## monoclinic C$_7$H$_{13}$BCl$_3$NTi [#4]
r2SCAN meta-GGA results
r2SCAN band gap without spin-orbit coupling: 2.01 eV

## orthorhombic Au1 Ba1 La1 S2 Se1 [#63]
HSE06 hybrid DFT results
calculated band gap E$_g$: 2.4 eV

## monoclinic Hf3 Ni2 Si4 [#12]
r2SCAN meta-GGA results
real permittivity ε′ at 633 nm: 4.3
imaginary dielectric function ε$_2$(633 nm): 21

## NiPO4 [P21/c]
r2SCAN+U results
m$_e$* (DOS): 7.2 m₀
N$_c$ at room temperature: 4.8e+20 cm⁻³
energy separation to the next conduction band of the same spin: 0.00 eV
hole effective mass m$_p$*: 7.4 m₀
valence-band density-of-states effective mass: 6.4 m₀
valence band effective density of states N$_v$ at room temperature: 4e+20 cm⁻³